Simulation summary

According to PBEsol+DMFT, Cu2VTeS3 (Cm) (+1.5% biaxial strain in the (001) plane) has a largest lasting moment of a d shell in the paramagnet of 0.055 μB, a largest instantaneous moment of a d shell of 1.758 μB and a mass enhancement of the quasiparticles of 1.019.